Calculated properties

Cd5SSe4 (R3m) was studied in PET-OMat-S (machine-learned potential), where its K0 equals 46 GPa. Within MACE-MPA-0+D3(BJ) (machine-learned potential), wurtzite ZnTe (P63mc) is found to have a formation energy from the elements of -0.38 eV/atom. In experiments on ZnTe (F-43m), the formation enthalpy is -28.1 kcal/mol, or -0.609 eV/atom (298 K). TaGeC2 (P3m1) was studied in PET-OMat-S (machine-learned potential), where its mean atomic volume equals 13.3 Å³/atom. Ru4GeSi3 (R3) ((0001)-plane biaxial strain: -4.5%, cell clamped out of plane) was studied in mBJ (remark: doubtful: the gap is so narrow that the bands may be crossed or inverted), where its calculated electronic band gap equals 0.10 eV.